Simulation summary

* Ti3C2N in Immm, orthorhombic: DFT (r2SCAN) density 5.08 g/cm³, energy above competing phases -5 meV/atom, cohesive energy 7.02 eV/atom, states at Fermi level 0.25 per eV per atom